DFT (PBEsol) predicts that V6CSe2 (C2/m, monoclinic) has an average DOS within approximately ±0.2 eV of the Fermi level of 0.821 states/eV per atom. DFT-LDA gives SnAt2 (R-3m) (on the lattice of PbAt2) a theoretical lowest direct bandgap of 0.918 eV. SCAN+rVV10 gives Ga4AlAsP4 (Imm2, orthorhombic) ([100]–[010] shear strain: +6.75%) a me* of 0.32 m_0. DFT (r2SCAN) predicts that In5GaP3Sb3 (P3m1, trigonal) (uniaxial [0001] strain of +2.4%) has a strain energy of 4.983 meV per atom and a uniaxial stress σ (positive in tension) of 2.292 GPa. WC+SOC gives Cd2Pb (Fm-3m, cubic) (in the Mg2Pb lattice) a theoretical electronic band gap of 0.0 eV. RPA@r2SCAN gives Nb5W2 (R-3m) an E_f of 0.0 eV per atom. DFT-LDA gives NiOF3 (C2/m, monoclinic) a magnetization M of 0.5 μB/atom. PET-OMat-S (machine-learned potential) gives Fe2Co2Sn (R-3m, rhombohedral) (remark: without LO-TO splitting) a highest-frequency Γ mode without LO–TO splitting of 244 cm-1.